DFT results

When gaseous GaClI2 (name: chlorodiiodogallium) is calculated with ωB97M-V//ωB97X-D3(BJ), the I 5p contribution to the orbital occupied by the extra electron at the optimized anion geometry is 33 %, the Ga 4s contribution to the orbital occupied by the extra electron at the optimized anion geometry is 32 %, the Ga 4p contribution to the orbital occupied by the extra electron at the optimized anion geometry is 19 %, the Cl 3p contribution to the orbital occupied by the extra electron at the optimized anion geometry is 9 %, the weight of the relaxed anion's excess-electron orbital outside the span of the occupied free-atom shells is 7 % and the RMS radius of the excess-electron orbital in the relaxed anion is 2.4 Å.
When the reaction Al* + 3 F* + 3 CH4(g) → Al vacancy + Al(CH3)3(g) + 3 HF(g) at a top Al atom (originally bonded to 4 F and 2 O) on amorphous AlOF (in a rebuilt form of the surface, 1.39 nm² cell) is calculated with rev-vdW-DF2//r2SCAN+rVV10 (remark: r2SCAN+rVV10 missed its lab check on which materials etch; one site of one small amorphous model), the total reaction energy per atom removed is 10.40 eV.
We ran r2SCAN+rVV10 on a full inhibitor layer of butylphosphonic acid (bound by BuPO3H2 → PC4H10O3* + ½ H2) on Co (0001), bare (in-plane cell area 1.47 nm², areal density of 5.4 molecules/nm²) and found that its largest gap diameter with the least tightly bound molecule missing is 1.6 Å, its covered area fraction (van der Waals spheres) is 1, its maximum opening diameter is 0.0 Å and its mean vertical distance from the surface to the molecules' topmost atoms is 8.7 Å.
When an interstitial H atom complexed with a Mg dopant on a Hf site in hafnium zirconate in Pc (polar orthorhombic phase, Hf and Zr in alternate (001) planes, charge -1, C1 symmetry, atom: the defect's H, with 1 O and 1 Zr as neighbours) is calculated with r²SCAN, the O-H-Zr angle is 70 degrees, the H···A distance (A = nearest acceptor faced by O–H, here O) is 2.07 Å, the O···O distance to the nearest acceptor that the O–H bond points toward is 2.64 Å and the O-H···O angle to the nearest acceptor that the O-H bond points toward is 115 degrees.
When an O atom (bonded to 2 In and 2 Zn at 1.92 to 2.41 Å) in amorphous ternary oxide containing indium and zinc in a mole ratio of 1 to 2 (defect-free quenched configuration #2) is calculated with LAK on r2SCAN geometries (remark: such values missed their lab check; a learned potential made the glass), the ¹⁷O QCC (C_Q) is 3.10 MHz.
When interstitial H in a non-crystalline In-Ga-Zn mixed oxide (In:Ga:Zn = 1:4:1 by moles of metal) (174-atom model no. 8, E_F = E_CBM, chemical potential from ½H2) is calculated with DD-PBE0 (remark: a learned potential made the glass; not checked against measurements), the site-minimum formation energy, charge +1 is -0.27 eV and the energy of formation at the most favourable site (charge -1, only the hydride included at -1) is 0.00 eV.
We ran r²SCAN on a Ru dopant on a Ti site in lead zirconate titanate 50/50 in R3m and found that its Bader charge on Ru for defect charge state q = +4 is 2.40 e, its Bader charge on Ru for defect charge state q = +3 is 2.34 e, its Bader charge on Ru for defect charge state q = +2 is 2.28 e, its Bader charge on Ru for defect charge state q = +1 is 2.18 e, its Bader charge on Ru for defect charge state q = 0 is 1.92 e and its Bader charge on Ru for defect charge state q = -1 is 1.60 e.
When an Cu atom inserted into amorphous Sc2O3 (total charge +2, E_F halfway between the band edges, sample mean over cells with the metal at each cell's lowest-energy site) is calculated with DD-PBE0 on r2SCAN geometries (remark: not checked against measurements; a learned potential made the glass), the solution energy relative to a free copper atom is -1.89 eV.